Computed values

According to AFQMC on cohesion (with the RPA's size correction), monoclinic MgAl2Se4 (space group Pm, monoclinic) has a cohesive energy from auxiliary-field quantum Monte Carlo of 3.90 eV per atom and a correlation share of E_coh of 35 %.